First-principles data

vdW-DF-cx gives BiSb<sub>3</sub>P<sub>4</sub>S<sub>4</sub> (P1) (remark: doubtful: it includes the strain energy of another functional's geometry) an alloy formation enthalpy from the P1 parent compounds SbPS and BiPS of 5.626 meV per atom.